Simulation summary

## OH-terminated α-cristobalite SiO2(101), 4.9 single SiOH/nm², reaction O-H* + VO(OiPr)3 → O-V(OH)(OiPr)3* (addition across a double bond), slab model with a 1.63 nm² lateral cell
r2SCAN+rVV10 results
TS distance between the H and O atoms that become bonded: 1.14 angstrom
TS distance between the V and O atoms that become bonded: 2.31 angstrom
R(O-H) in the transition-state geometry, bond broken: 1.28 angstrom
lower bound on the TS imaginary frequency: 797 1/cm